KPb₂Cl₆ (space group P4₂/mnm) was studied in r2SCAN+rVV10, where its plasma frequency equals 1.58 eV, its rms Fermi velocity equals 3.35 ×10⁵ m/s, its resistivity times mean free path equals 66.5 ×10⁻¹⁶ Ω m², its lowest plasma frequency equals 0.54 eV, its highest plasma frequency equals 1.90 eV and its resistivity times mean free path along best axis equals 46.1 ×10⁻¹⁶ Ω m².
ordered Zr₀.₇₅Ti₀.₂₅Zn₂ (space group R3m) was studied in r²SCAN, where its electrons per atom (filled shells, Zr 4d) equals 3.6, its band centre from the Fermi level (filled shells, Zr 4d) equals -1.70 eV, its electrons per atom (filled shells, Ti 3d) equals 3.1, its band centre from the Fermi level (filled shells, Ti 3d) equals -1.21 eV, its electrons per atom (filled shells, Zn 3d) equals 9.9 and its band centre from the Fermi level (filled shells, Zn 3d) equals -7.45 eV.
GdRuGa₃ (space group Pm-3m) was studied in r²SCAN, where its interband ε2 (0.5 eV) equals 48, its interband ε2 (0.75 eV) equals 28, its interband ε2 (1 eV) equals 19, its interband ε2 (1.25 eV) equals 22, its interband ε2 (1.5 eV) equals 28 and its interband ε2 (2 eV) equals 21.
Within r2SCAN+U shifted to the HSE06 gap, SrFe(PO₄)₂ (space group P-1) is found to have a refractive index at long wavelengths of 1.98, an electronic permittivity of 3.91, a refractive index at 589 nm of 1.69, a birefringence at long wavelengths of 0.465, a birefringence at 589 nm of 0.829 and an onset of direct absorption at 1 per μm of 1.35 eV.